First-principles data

Within hybrid DFT (HSE06), SrSc2ZrO6 (strontium scandium zirconium oxide) [P-3m1] is found to have a theoretical smallest direct gap of 4.849 eV.
Within MACE-MPA-0 (machine-learned potential), intermetallic RuAgZn2 [P4/mmm] is found to have an elastic constant C44 of 89.08 GPa, a Poisson's ratio (Hill average) of 0.321, a longitudinal speed of sound in a polycrystal of 4.714 km/s, a transverse speed of sound in a polycrystal of 2.420 km/s and an elastic Debye temperature of 329.6 K.
Within DFT (r2SCAN), magnesium metasilicate [R32] is found to have a hole mass (harmonic mean over directions) of 2.805 m_e.
LuTaSe4 (lutetium tantalum selenide) [P2/c] was studied in MACE-MPA-0 (machine-learned potential) (remark: without LO-TO splitting), where its highest zone-center phonon equals 210 cm-1.
ScAl2Si2 (scandium aluminum silicide) [P-3m1] was studied in DFT-PBEsol, where its resistivity times mean free path, ρλ (along c) equals 107.2 10⁻¹⁶ Ω m².
Within hybrid DFT (HSE06), CaAuAl4Ge2 (calcium gold aluminum germanide) [R-3m] is found to have a density of states within about 0.2 eV of the Fermi level of 0.141 states/eV per atom.
Within DFT (r2SCAN), Be2CdS2Se [Imm2] (-1.6% strain applied along the [100] axis) is found to have a static dielectric constant of 8.8.
intermetallic CaZn [Pm-3m] was studied in HISS, where its volume equals 25.7 Å³/atom.
Within PBEsol+D3(BJ), Bi2S2Se [R3m] is found to have a theoretical smallest direct gap of 0.190 eV.
Mg2Pb2PAs3 [C2] was studied in optB86b-vdW, where its formation energy equals -0.12 eV/atom.
Within HSE06+D3(BJ), GaBiSb2S6 [R3m] (at the lattice parameters of BiInSb2S6) (remark: without LO-TO splitting) is found to have a highest zone-center phonon of 300 cm-1.
intermetallic Hf2RuAu [Fm-3m] (at the lattice parameters of Hf2RuCu) was studied in TM, where its density of states within about 0.2 eV of the Fermi level equals 0.715 states/eV per atom and its mean Fermi velocity equals 5.204 10⁵ m/s.